Computed values

DFT-r2SCAN run on diamond cubic Si (Fd-3m), substitutional N next to a N interstitial (N_Si–N_i), charge 0, C2 symmetry, local vibrational mode: the 4th highest of 4, shared by the defect's N and N finished: share of the mode's kinetic energy (on a Si 1.79 Å from the defect's N, the lower in share of 2 such) = 0.02, angle of the motion from a ⟨111⟩ direction (for one of the defect's two N) = 7 degrees
DFT-r2SCAN run on 4H-SiC, substitutional B impurity at the Si site next to a substitutional F impurity at the C site (B_Si–F_C), 4H polytype, charge 0, Cs symmetry, local vibrational mode: the highest of 2, mostly of atoms other than the defect's B and F, in a phonon gap finished: share of the mode's kinetic energy (on a C 1.66 Å from the defect's B) = 0.40, share of the mode's kinetic energy (on a nearby C) = 0.07, share of the mode's kinetic energy (on a C 1.64 Å from the defect's B, the higher in share of 2 such) = 0.05, share of the mode's kinetic energy (on a C 1.64 Å from the defect's B, the lower in share of 2 such) = 0.04, share of the mode's kinetic energy (on the defect's B) = 0.04